Relaxed structures from a DFT study of Ni on Ga's site at the As core of the Lomer edge dislocation in GaAs (F-43m)

They can include metastable forms and reference structures, such as a clean host or a free molecule. Learned potentials proposed many of the starting structures, and made any amorphous part.

The defect in the dipole's cell (As280Ga279Ni, net moment 1 μB), relaxed in r2SCAN:
560
Lattice="19.9079 -20.1493 -2.0116 19.9108 20.1493 1.9971 0 0 16.0337" pbc="T T T"
Ga 20.434 -12.288 -0.073
Ga 19.941 -18 -0.006
As 22.028 -16.555 -0.021
As 18.056 -16.52 -0.004
Ga 24.418 -12.285 -0.023
Ga 16.556 -12.147 -0.019
Ga 12.635 -11.975 -0.006
As 26.505 -10.886 -0.015
As 18.541 -10.761 -0.022
As 22.441 -10.819 -0.035
As 10.616 -10.67 -0.003
As 14.643 -10.679 -0.009
Ga 8.633 -6.674 -0.001
Ga 12.611 -6.677 -0.007
Ga 16.52 -6.582 -0.018
Ga 20.377 -6.488 -0.018
Ga 24.389 -6.465 -0.008
Ga 28.471 -6.378 -0.011
Ga 32.581 -6.378 -0.012
As 10.62 -5.366 -0.005
As 6.726 -5.221 -0.001
As 14.52 -5.235 -0.012
As 18.366 -5.043 -0.011
As 22.323 -5.031 -0.009
As 26.364 -4.969 -0.007
As 34.691 -4.974 -0.012
As 30.527 -4.853 -0.011
Ga 9.404 -1.24 -0.005
Ga 11.84 -1.243 -0.005
Ga 5.548 -0.818 -0.001
Ga 15.685 -0.826 -0.008
Ga 1.531 -0.739 0
Ga 19.696 -0.746 -0.008
Ga 23.731 -0.7 -0.008
Ga 37.318 -0.695 -0.012
Ga 27.821 -0.619 -0.009
Ga 33.232 -0.618 -0.011
As 19.548 -19.404 1.997
Ga 18.292 -15.099 1.993
Ga 22.249 -15.143 1.991
As 20.324 -13.671 1.978
As 24.34 -13.739 1.987
As 16.477 -13.517 1.994
Ga 18.541 -9.375 1.986
Ga 22.453 -9.386 1.978
Ga 26.497 -9.399 1.99
Ga 30.521 -9.403 1.992
Ga 10.617 -9.328 2.002
Ga 14.636 -9.335 1.995
As 8.605 -8.013 2.004
As 12.628 -8.016 1.999
As 16.588 -7.94 1.994
As 20.476 -7.907 1.991
As 24.461 -7.936 1.99
As 28.509 -7.878 1.992
Ga 10.623 -4.035 2
Ga 6.844 -3.859 2.004
Ga 14.401 -3.871 1.994
Ga 18.17 -3.633 1.994
Ga 22.136 -3.602 1.994
Ga 26.227 -3.518 1.996
Ga 34.827 -3.519 1.993
Ga 30.528 -3.36 1.994
As 8.796 -2.516 1.997
As 12.449 -2.522 1.998
As 5.117 -2.211 2.003
As 16.12 -2.218 1.996
As 20.053 -2.151 1.996
As 24.061 -2.118 1.996
As 36.987 -2.116 1.992
As 28.227 -2.02 1.996
As 32.825 -2.022 1.993
Ga 8.179 1.912 1.998
Ga 13.046 1.906 1.999
Ga 4.042 2.109 1.995
Ga 17.178 2.096 1.997
Ga 21.191 2.145 1.997
Ga 25.129 2.207 1.996
Ga 35.916 2.201 1.995
Ga 28.791 2.687 1.994
Ga 32.256 2.684 1.993
As 10.611 3.106 1.998
As 6.232 3.468 1.994
As 14.989 3.464 1.999
As 19.096 3.583 1.998
As 23.067 3.638 1.997
As 26.767 3.937 1.995
As 34.278 3.933 1.991
As 30.524 4.283 1.993
Ga 8.592 7.72 1.998
Ga 12.628 7.718 1.999
Ga 16.706 7.864 1.999
Ga 20.699 7.9 1.998
Ga 24.594 8.01 1.997
Ga 28.511 8.175 1.995
As 10.613 9.242 1.999
As 14.627 9.264 1.999
As 18.685 9.336 1.999
As 22.607 9.398 1.998
As 26.502 9.474 1.997
Ga 24.64 13.589 1.998
Ga 16.761 13.681 2
Ga 20.768 13.674 1.998
As 18.82 15.123 1.998
As 22.782 15.114 1.998
Ga 19.944 -18.002 4.001
As 22.036 -16.564 3.999
As 18.068 -16.509 4.001
Ga 20.44 -12.26 3.999
Ga 24.427 -12.291 3.996
Ga 16.55 -12.146 4.002
Ga 12.634 -11.976 4.004
As 26.507 -10.887 3.997
As 18.535 -10.758 3.999
As 22.451 -10.818 3.995
As 10.616 -10.67 4.006
As 14.641 -10.677 4.002
Ga 8.631 -6.671 4.009
Ga 12.606 -6.675 4.004
Ga 16.51 -6.572 4
Ga 20.376 -6.488 3.998
Ga 24.378 -6.479 3.997
Ga 28.467 -6.381 3.997
Ga 32.579 -6.379 3.997
As 10.617 -5.364 4.005
As 6.724 -5.218 4.009
As 14.514 -5.229 4.002
As 18.364 -5.043 3.999
As 22.322 -5.032 3.999
As 26.356 -4.978 3.997
As 34.69 -4.976 3.996
As 30.523 -4.856 3.997
Ga 9.404 -1.242 4.003
Ga 11.842 -1.248 4.004
Ga 5.549 -0.815 4.006
Ga 15.684 -0.828 4.001
Ga 1.534 -0.74 4.009
Ga 19.695 -0.746 4.001
Ga 23.73 -0.699 3.999
Ga 37.317 -0.697 3.996
Ga 27.822 -0.617 3.998
Ga 33.229 -0.62 3.999
As 7.749 0.525 4.002
As 13.486 0.523 4.003
As 3.668 0.701 4.002
As 17.557 0.693 4.001
As 21.587 0.745 4
As 25.623 0.819 4
As 35.42 0.816 3.998
As 31.766 1.346 3.997
As 29.28 1.35 3.998
Ga 10.61 4.634 4.003
Ga 6.395 4.91 4.002
Ga 14.826 4.908 4.003
Ga 18.882 5.007 4.002
Ga 22.85 5.054 4.002
Ga 26.679 5.31 3.999
Ga 34.375 5.307 3.994
Ga 30.527 5.582 3.998
As 8.576 6.212 4.002
As 12.647 6.212 4.003
As 16.792 6.409 4.003
As 20.812 6.477 4.002
As 24.663 6.634 4.001
As 28.516 6.841 3.999
As 32.537 6.841 3.996
Ga 14.638 10.755 4.003
Ga 18.683 10.782 4.003
Ga 22.607 10.792 4.002
Ga 26.512 10.819 4.002
As 16.674 12.22 4.003
As 24.561 12.22 4.002
As 12.628 12.273 4.004
As 20.667 12.251 4.002
Ga 22.977 16.526 4.002
Ga 19.006 16.555 4.003
As 21.089 18.003 4.001
As 19.547 -19.403 6.006
Ga 18.293 -15.098 6.009
Ga 22.249 -15.142 6.007
As 20.324 -13.67 6.02
As 24.34 -13.739 6.005
As 16.477 -13.517 6.01
Ga 18.541 -9.374 6.011
Ga 22.454 -9.385 6.013
Ga 26.497 -9.398 6.003
Ga 30.521 -9.403 6.001
Ga 10.617 -9.328 6.011
Ga 14.635 -9.335 6.01
As 8.605 -8.014 6.012
As 12.628 -8.017 6.008
As 16.588 -7.939 6.006
As 20.476 -7.907 6.005
As 24.461 -7.935 6.003
As 28.509 -7.878 6.001
Ga 10.621 -4.033 6.011
Ga 6.841 -3.855 6.014
Ga 14.401 -3.871 6.008
Ga 18.169 -3.633 6.005
Ga 22.136 -3.601 6.003
Ga 26.227 -3.518 5.998
Ga 34.826 -3.52 6
Ga 30.527 -3.361 6
As 8.795 -2.514 6.008
As 12.448 -2.522 6.012
As 5.114 -2.205 6.012
As 16.119 -2.218 6.006
As 20.053 -2.151 6.005
As 24.061 -2.118 6.002
As 36.987 -2.117 6
As 28.227 -2.02 6
As 32.823 -2.024 6.001
Ga 8.182 1.91 6.008
Ga 13.047 1.906 6.007
Ga 4.048 2.101 6.011
Ga 17.179 2.096 6.005
Ga 21.192 2.145 6.005
Ga 25.13 2.207 6.004
Ga 35.92 2.207 5.999
Ga 28.791 2.687 6.003
Ga 32.258 2.684 6.002
As 10.613 3.106 6.008
As 6.237 3.465 6.007
As 14.99 3.464 6.007
As 19.096 3.583 6.006
As 23.068 3.638 6.006
As 26.768 3.937 6.003
As 34.279 3.936 6.001
As 30.525 4.283 6.002
Ga 8.594 7.717 6.008
Ga 12.628 7.717 6.008
Ga 16.706 7.864 6.007
Ga 20.699 7.9 6.007
Ga 24.594 8.01 6.005
Ga 28.511 8.175 6.004
As 10.613 9.241 6.008
As 14.627 9.264 6.008
As 18.685 9.335 6.007
As 22.607 9.398 6.006
As 26.502 9.474 6.006
Ga 24.639 13.589 6.007
Ga 16.76 13.68 6.008
Ga 20.768 13.674 6.007
As 18.819 15.123 6.007
As 22.781 15.114 6.007
Ga 19.94 -17.999 8.01
As 22.026 -16.551 8.02
As 18.059 -16.516 8.009
Ga 24.419 -12.284 8.015
Ga 16.556 -12.146 8.022
Ga 12.636 -11.975 8.015
As 26.505 -10.885 8.008
As 18.541 -10.759 8.019
As 22.442 -10.817 8.025
As 10.617 -10.67 8.015
As 14.644 -10.679 8.014
Ga 8.632 -6.672 8.017
Ga 12.609 -6.676 8.014
Ga 16.519 -6.581 8.017
Ga 20.376 -6.487 8.013
Ga 24.389 -6.464 8.001
Ga 28.471 -6.378 8.004
Ga 32.581 -6.379 8.005
As 10.619 -5.366 8.014
As 6.725 -5.22 8.016
As 14.52 -5.235 8.014
As 18.365 -5.042 8.009
As 22.323 -5.031 8.007
As 26.364 -4.968 8.001
As 34.691 -4.975 8.005
As 30.526 -4.854 8.005
Ga 9.403 -1.239 8.014
Ga 11.839 -1.243 8.013
Ga 5.547 -0.813 8.02
Ga 15.684 -0.826 8.011
Ga 1.533 -0.74 8.018
Ga 19.696 -0.746 8.009
Ga 23.731 -0.7 8.007
Ga 37.317 -0.697 8.003
Ga 27.822 -0.619 8.005
Ga 33.229 -0.62 8.003
As 7.747 0.526 8.013
As 13.485 0.526 8.012
As 3.666 0.703 8.02
As 17.558 0.694 8.009
As 21.588 0.745 8.008
As 25.624 0.819 8.008
As 35.421 0.817 8.001
As 29.279 1.348 8.006
As 31.766 1.346 8.005
Ga 10.61 4.634 8.012
Ga 6.395 4.91 8.013
Ga 14.826 4.908 8.011
Ga 18.882 5.007 8.01
Ga 22.85 5.054 8.01
Ga 26.679 5.309 8.008
Ga 34.375 5.307 8.007
Ga 30.528 5.582 8.007
As 8.576 6.212 8.013
As 12.648 6.212 8.012
As 16.792 6.409 8.012
As 20.812 6.477 8.011
As 24.663 6.634 8.009
As 28.516 6.841 8.008
As 32.537 6.841 8.007
Ga 14.638 10.754 8.012
Ga 18.683 10.781 8.012
Ga 22.607 10.791 8.01
Ga 26.512 10.819 8.01
As 16.674 12.219 8.012
As 24.561 12.22 8.01
As 12.627 12.272 8.012
As 20.667 12.25 8.011
Ga 22.977 16.527 8.011
Ga 19.006 16.554 8.011
As 21.089 18.003 8.01
Ga 20.435 -12.284 8.072
As 19.545 -19.402 10.014
Ga 18.312 -15.095 10.009
Ga 22.207 -15.106 10.029
As 24.324 -13.73 10.021
As 16.478 -13.526 10.021
Ga 22.485 -9.358 10.031
Ga 26.504 -9.39 10.012
Ga 10.621 -9.329 10.02
Ga 14.645 -9.336 10.021
As 8.607 -8.015 10.021
As 12.633 -8.019 10.018
As 16.606 -7.953 10.022
As 20.481 -7.909 10.012
As 24.483 -7.911 10.002
As 28.517 -7.873 10.009
Ga 10.624 -4.033 10.018
Ga 6.844 -3.859 10.021
Ga 14.4 -3.868 10.014
Ga 18.17 -3.632 10.014
Ga 22.138 -3.601 10.012
Ga 26.228 -3.518 10.009
Ga 34.827 -3.519 10.009
Ga 30.529 -3.36 10.009
As 8.796 -2.515 10.016
As 12.448 -2.519 10.018
As 5.116 -2.211 10.02
As 16.12 -2.216 10.014
As 20.055 -2.15 10.013
As 24.062 -2.117 10.011
As 36.987 -2.116 10.007
As 28.228 -2.02 10.01
As 32.825 -2.022 10.008
Ga 8.179 1.912 10.019
Ga 13.046 1.908 10.016
Ga 4.041 2.111 10.029
Ga 17.179 2.097 10.014
Ga 21.192 2.145 10.013
Ga 25.129 2.206 10.013
Ga 35.918 2.203 10.005
Ga 28.791 2.686 10.011
Ga 32.256 2.683 10.01
As 10.611 3.107 10.017
As 6.232 3.469 10.02
As 14.99 3.465 10.016
As 19.097 3.583 10.015
As 23.068 3.638 10.014
As 26.768 3.936 10.012
As 34.278 3.933 10.01
As 30.524 4.282 10.011
Ga 8.592 7.72 10.018
Ga 12.628 7.718 10.016
Ga 16.706 7.864 10.016
Ga 20.699 7.9 10.015
Ga 24.594 8.01 10.014
Ga 28.511 8.175 10.013
As 10.613 9.242 10.017
As 14.627 9.264 10.016
As 18.685 9.335 10.016
As 22.608 9.398 10.014
As 26.502 9.474 10.014
Ga 24.64 13.589 10.015
Ga 16.761 13.68 10.016
Ga 20.768 13.674 10.015
As 18.82 15.123 10.015
As 22.782 15.114 10.015
As 20.28 -13.628 10.13
Ga 18.562 -9.407 10.058
Ga 19.936 -17.996 12.018
As 22.029 -16.565 12.015
As 18.056 -16.511 12.017
Ni 20.552 -12.25 12.025
Ga 24.395 -12.243 12.013
Ga 16.608 -12.136 12.019
Ga 12.65 -11.975 12.021
As 18.659 -10.861 12.013
As 26.51 -10.88 12.014
As 22.413 -10.791 12.006
As 10.625 -10.673 12.023
As 14.666 -10.687 12.019
Ga 8.633 -6.673 12.025
Ga 12.61 -6.675 12.02
Ga 16.514 -6.575 12.016
Ga 20.38 -6.489 12.014
Ga 24.391 -6.467 12.014
Ga 28.473 -6.377 12.014
Ga 32.582 -6.378 12.013
As 10.619 -5.365 12.021
As 6.726 -5.221 12.024
As 14.517 -5.229 12.018
As 18.366 -5.042 12.016
As 22.325 -5.03 12.016
As 26.365 -4.969 12.014
As 34.692 -4.974 12.013
As 30.528 -4.853 12.014
Ga 9.404 -1.24 12.021
Ga 11.84 -1.243 12.021
Ga 5.548 -0.818 12.025
Ga 15.684 -0.825 12.018
Ga 1.531 -0.739 12.025
Ga 19.696 -0.746 12.017
Ga 23.731 -0.7 12.016
Ga 37.317 -0.695 12.011
Ga 27.822 -0.619 12.015
Ga 33.232 -0.618 12.013
As 7.747 0.524 12.021
As 13.485 0.527 12.02
As 3.668 0.696 12.025
As 17.558 0.694 12.018
As 21.588 0.745 12.017
As 25.624 0.819 12.017
As 35.421 0.818 12.011
As 29.279 1.348 12.015
As 31.765 1.345 12.014
Ga 10.607 4.637 12.021
Ga 6.383 4.92 12.025
Ga 14.825 4.909 12.02
Ga 18.881 5.007 12.019
Ga 22.849 5.054 12.018
Ga 26.678 5.309 12.017
Ga 34.375 5.307 12.015
Ga 30.526 5.581 12.016
As 8.572 6.214 12.023
As 12.646 6.212 12.021
As 16.791 6.41 12.02
As 20.811 6.477 12.019
As 24.663 6.633 12.018
As 28.515 6.841 12.017
As 32.535 6.839 12.015
Ga 10.617 10.748 12.021
Ga 14.64 10.755 12.02
Ga 18.684 10.781 12.02
Ga 22.608 10.791 12.019
Ga 26.513 10.819 12.019
As 16.676 12.22 12.02
As 24.562 12.219 12.019
As 12.631 12.274 12.021
As 20.668 12.25 12.019
Ga 22.976 16.526 12.019
Ga 19.006 16.555 12.019
As 21.088 18.003 12.018
As 20.273 -13.64 13.905
As 19.545 -19.403 14.022
Ga 18.306 -15.103 14.031
Ga 22.205 -15.11 14.006
As 24.322 -13.731 14.003
As 16.478 -13.527 14.017
Ga 18.563 -9.409 13.972
Ga 22.483 -9.363 13.99
Ga 26.504 -9.39 14.016
Ga 10.622 -9.33 14.026
Ga 14.645 -9.336 14.017
As 8.608 -8.016 14.028
As 12.633 -8.018 14.022
As 16.607 -7.954 14.01
As 20.482 -7.91 14.016
As 24.481 -7.914 14.024
As 28.517 -7.873 14.019
Ga 10.624 -4.033 14.026
Ga 6.845 -3.859 14.029
Ga 14.401 -3.868 14.022
Ga 18.17 -3.632 14.019
Ga 22.138 -3.601 14.019
Ga 26.228 -3.518 14.02
Ga 34.828 -3.518 14.018
Ga 30.53 -3.359 14.019
As 8.796 -2.515 14.023
As 12.448 -2.519 14.025
As 5.117 -2.211 14.028
As 16.12 -2.216 14.022
As 20.055 -2.15 14.021
As 24.062 -2.118 14.021
As 36.987 -2.115 14.016
As 28.228 -2.02 14.02
As 32.826 -2.021 14.018
Ga 8.178 1.912 14.025
Ga 13.046 1.908 14.024
Ga 4.042 2.104 14.028
Ga 17.178 2.097 14.022
Ga 21.192 2.145 14.022
Ga 25.129 2.206 14.022
Ga 35.922 2.205 14.016
Ga 28.79 2.685 14.019
Ga 32.256 2.683 14.018
As 10.611 3.107 14.024
As 6.231 3.466 14.024
As 14.989 3.465 14.024
As 19.096 3.584 14.023
As 23.067 3.638 14.023
As 26.767 3.936 14.021
As 34.278 3.932 14.018
As 30.523 4.281 14.019
Ga 8.593 7.724 14.025
Ga 12.63 7.719 14.025
Ga 16.707 7.864 14.024
Ga 20.7 7.9 14.023
Ga 24.596 8.01 14.022
Ga 28.516 8.175 14.021
As 10.616 9.243 14.025
As 14.629 9.264 14.025
As 18.686 9.335 14.024
As 22.609 9.398 14.023
As 26.505 9.473 14.022
Ga 24.64 13.589 14.023
Ga 16.761 13.681 14.024
Ga 20.768 13.674 14.024
As 18.82 15.123 14.024
As 22.782 15.114 14.023
As 7.747 0.524 16.027
As 13.486 0.526 16.028
As 3.669 0.696 16.03
As 17.558 0.694 16.026
As 21.588 0.745 16.026
As 25.623 0.819 16.026
As 35.421 0.817 16.021
As 29.279 1.348 16.024
As 31.765 1.345 16.023
Ga 10.606 4.636 16.028
Ga 6.382 4.92 16.025
Ga 14.825 4.908 16.029
Ga 18.881 5.007 16.027
Ga 22.849 5.054 16.027
Ga 26.678 5.31 16.024
Ga 34.375 5.308 16.02
Ga 30.526 5.582 16.022
As 8.571 6.214 16.027
As 12.646 6.212 16.028
As 16.791 6.409 16.029
As 20.811 6.477 16.028
As 24.663 6.634 16.026
As 28.515 6.841 16.025
As 32.535 6.84 16.022
Ga 10.618 10.748 16.029
Ga 14.64 10.755 16.029
Ga 18.684 10.782 16.028
Ga 22.608 10.791 16.027
Ga 26.513 10.819 16.026
As 16.676 12.22 16.029
As 24.562 12.219 16.027
As 12.631 12.274 16.029
As 20.668 12.251 16.028
Ga 22.977 16.527 16.027
Ga 19.006 16.555 16.028
As 21.088 18.003 16.027
